Calculated properties

Ti solute at the Ir Σ5(210)[001] STGB (fcc), areal solute density 1.21 atoms/nm²
functional: RPBE
remark: the same calculation in r2SCAN missed its lab check
segregation energy at the most stable site, relative to the most stable site in bulk Ir (negative = bound): -0.11 eV